Simulation summary

At the r²SCAN ΔSCF on r²SCAN+rVV10 geometries level, a Hf atom (in HfI2; bonded to 2 I, and to 2 O of the surface) of the adsorbed product of the step O-H* + O-HfI3* → (O)2HfI2* + HI (earlier: HfI4 binds at O-H and loses I as HI) on amorphous SiO2 surface with OH at an areal density of 4.1 nm⁻² (coverage 0.69 per nm²) (remark: not checked against measurements; one small patch, and a learned potential made the glass; the surface is metastable, as it has a lower form; the product may have lower forms; less sure for a transition metal in a compound) shows a shift in Hf 4f7/2 core ionisation energy relative to hafnium attached to 4 I in HfI4 gas of -0.39 eV, an initial-state component of the Hf 4f7/2 binding energy shift with respect to Hf coordinated by 4 I atoms in gaseous HfI4 of -0.37 eV and a final-state term of ΔBE(Hf 4f7/2) vs. gas-phase HfI4 (reference Hf bonded to 4 I) of -0.02 eV.